DFT results

FeNiRuV (Pmmm, #47) was studied in r2SCAN, where its energy of formation equals -0.16 eV per atom.